crystal, case, functional, remark, result
bare molybdenum(110), "Mo(C6H6)2 adsorbed on a full inhibitor layer of butanethiol (bound by BuSH → C4H9S* + ½ H2; 5.9 per nm²), 1.54 nm² surface unit cell, gas-phase pressure of 10 Pa", transition-state theory on optB88-vdW//r²SCAN+rVV10, not checked against measurements; a structure isn't fully relaxed; with estimated vibrations, "log10 of the equilibrium fractional coverage by the intact molecule, ignoring reactions (250 °C) -9.6"
amorphous Si3N4 with 4.3 NH2 and 4.3 NH per nm², "MoO2Cl2 adsorbed on a full inhibitor layer of CF3C2H4SH (bound by CF3C2H4SH + NH2* → C3H4SF3* + NH3; 3.4 per nm²), 1.16 nm² cell, gas at 10 Pa", transition-state theory on HSE06-D3(BJ)//r²SCAN+rVV10, not checked against measurements; one patch of a glass that a learned potential made; the slab has a lower form; with estimated vibrations, "log10 of the equilibrium fractional coverage by the intact molecule, ignoring reactions (400 °C) -9.4"
OH-terminated amorphous SiO2 (4.1 OH nm⁻²), "phenylphosphonic acid adsorbed, 1.45 nm² surface unit cell, gas-phase pressure of 10 Pa", transition-state theory on r²SCAN+rVV10, not checked against measurements; one patch of a glass that a learned potential made; the slab has a lower form, "log10 of the equilibrium fractional coverage by the intact molecule, ignoring reactions (250 °C) -0.4"
OH-terminated amorphous TiO2 (4.1 OH nm⁻²), "tetrakis(dimethylamido)titanium adsorbed on a full inhibitor layer of butanethiol (bound by BuSH + OH* → C4H9S* + H2O; 2.7 per nm²), less one molecule per cell,, 1.46 nm² surface unit cell, gas-phase pressure of 10 Pa", transition-state theory on optB88-vdW//r²SCAN+rVV10, not checked against measurements; one patch of a glass that a learned potential made; with estimated vibrations, "log10 of the equilibrium fractional coverage by the intact molecule, ignoring reactions (250 °C) -0.7"